Computed values

r2SCAN run on Ta-Pb-W compound Ta₇PbW₈ (space group C2/m, monoclinic), far pair finished: closest separation of the Pb atom pair = 5.379 angstrom